DFT results

- Hg7Sn in #225: HSE B_0 28 GPa
- Zr2TaRu6In3 in #65: HSE12 V/N 16.3 Å3/atom
- MgInAlTe4 in #82, ε = +2% along [100], all other strain components zero: PBEsol+D3 calculated bandgap energy 1.22 eV
- MgThI6 in #162: HSE06+D3(BJ) B_0 14 GPa
- CaLa2Mg in P4mm, on the lattice of CaLa2Zn: r²SCAN DOS near E_F (about ±0.2 eV) 1.087 states/eV per atom, mean Fermi velocity ⟨v_F⟩ 3.113 10⁵ m/s, direction-averaged Drude plasma frequency 3.742 eV, ħω_p,ab 3.862 eV, c-axis unscreened plasma energy 3.488 eV, product of resistivity and electron mean free path, averaged over directions 15.26 10⁻¹⁶ Ω m²
- HfTiMnNi in P4mm: r²SCAN+rVV10 V/N 14.3 Å3/atom
- Na2S in #136: MACE-MPA-0+D3(BJ) (machine-learned potential) ΔE_f -1.05 eV per atom [lab value: Na2S (cubic, Fm-3m): formation enthalpy = -1.29 eV/atom (298 K)]
- ordered In0.2Ga0.8P0.8Sb0.2 in #8: PET-OMAD-S (machine-learned potential) longitudinal sound speed in the polycrystalline material 4.988 km s⁻¹, polycrystalline shear wave velocity 2.784 km s⁻¹, Θ_D (elastic) 326.5 K
- rhombohedral silver fulminate (AgNCO), pressurized to 8 GPa: PBE0 calculated bandgap energy 5.08 eV
- V2Ag in Fmmm: optB88-vdW DOS near E_F (about ±0.2 eV) 0.974 states/eV per atom, mean Fermi velocity ⟨v_F⟩ 2.679 10⁵ m/s, direction-averaged Drude plasma frequency 4.248 eV, product of resistivity and electron mean free path, averaged over directions 10.98 10⁻¹⁶ Ω m²
- SrPbTi2O6 in #25: GGA-PBEsol Θ_D (elastic) 473.5 K
- TaCo2As2 in #164: HSE V/N 14.4 Å3/atom
- Ti5VAu2 in #115: mBEEF DOS near E_F (about ±0.2 eV) 0.756 states/eV per atom
- GeBi2Se4 in #166, pressurized to 1.5 GPa: optB86b-vdW calculated E_g^dir 0.202 eV
- Si3GeSn2 in #156: HSE lattice parameter a 4.139 Å, unit-cell edge length c 10.16 Å, theoretical density 4.346 g/cc, nearest-neighbor distance averaged over all atoms 2.477 Å, minimum distance from Ge to its nearest neighbors 2.501 Å, longest Ge bond length in the first coordination shell 2.655 Å
- ZrRu2Si in #225, ε = -3% along [001], all other strain components zero: BLYP energy relative to the unstrained structure 16.12 meV/atom, uniaxial tensile stress (negative in compression) -11.29 GPa